Calculated properties

bare W(110) versus amorphous Si₃N₄ with surface densities of 4.3 nm⁻² NH₂ and 4.3 nm⁻² NH, initial uptake of HfCl4 after the inhibitor tris(dimethylamino)(methyl)silane (100 Pa; a layer with a one-molecule gap in each cell wherever it stays), gas-phase precursor at a pressure of 10 Pa | transition-state theory on optB88-vdW//r²SCAN+rVV10 (no better than guessing on published processes) (remark: r2SCAN+rVV10 missed its lab check on sticking probabilities; first steps on ideal surfaces, not a film's selectivity; one patch of a glass that a learned potential made; the slab has a lower form; this approach missed its lab check on selectivity; uptake on Si3N4 may be too high; uptake on W(110) may be too high) | log10 of the uptake rate on W(110) over that on Si3N4 (150 °C): 0.0 | log10 of the uptake rate on W(110) over that on Si3N4 (250 °C): 0.0 | log10 of the uptake rate on W(110) over that on Si3N4 (350 °C): 0.0